Calculated properties

formula, symmetry, case, method, ⁶⁹Ga quadrupole coupling constant [MHz], ∫(ρ↑ − ρ↓) dV over the atom's Voronoi cell [electrons]
wurtzite gallium nitride, -, "substitutional Si on the Ga site neighboring substitutional Mn on the Ga site, charge +1, spin 2, about Cs symmetry, nucleus: Ga with 4 N at 1.94 to 1.96 Å, 3.16 Å from the atom with the most spin, mean of 2 alike", DD-PBE0 on HSE06 geometries, 3.29, 0.010
β-gallium oxide, "C2/m, #12", "substitutional Zn on the Ga site neighboring substitutional C on the O site, charge 0, spin 1/2, on the Ga site with 4 O at a mean 1.84 Å and the O site with 3 Ga at a mean 1.87 Å, about C1 symmetry, nucleus: Ga with 4 O at 1.92 to 2.18 Å and 1 C at 2.00 Å, 2.0 Å from the atom with the most spin", PBEsol on HSE06 geometries, -39.7, 0.005